formula	space group	system	theory	remark	calculated energy gap [eV]	expt.
tetragonal TiPd2In	P4/mmm, no. 123	-	HSE	-	0.00	-
trigonal Cu4Pd3Sn3	P3m1, no. 156	-	GGA-PBEsol	-	0.00	-
monoclinic TlInP2S6	P21, no. 4	-	M05	-	3.46	-
cubic UTi2	Fd-3m, no. 227	-	HSE	-	0.00	-
rhombohedral Li2AgAsI6	R-3, no. 148	-	TASK	-	2.29	-
cubic MnCo2Zn	Fm-3m, no. 225	-	OFR2	-	0.00	-
TaSn3S2Se6	P3m1	at 3 GPa	HSE06+D3(BJ)	-	0.00	-
rhombohedral La4Sn3	R-3, no. 148	-	HSE	-	0.00	-
tetragonal Pd5Ag2Te	I4mm, no. 107	+2.4% strain along [001], no Poisson relaxation	LDA	-	0.00	-
Li2CaPbCl6	R3	-	HSE	-	5.28	-
Bi2S3	R-3c	-	HSE	-	1.76	Bi2S3 (orthorhombic, Pnma): band gap 1.25 eV
Mn3ZnC2	P63/mmc	spins alternating (11-20) planes	AM05	-	0.00	-
ferroelectric thiourea (thiocarbamide)	-	-	r2SCAN+D3(BJ)-ATM+SOC	-	3.71	-
tetragonal TaNbSe	I4mm, no. 107	-	HSE06+D3(BJ)	-	0.00	-
tetragonal Mo6SnGe	P4/mmm, no. 123	-	HSE	-	0.00	-
tetragonal W2MnRu3	P4/mmm, no. 123	-	r²SCAN	not the ground state	0.00	-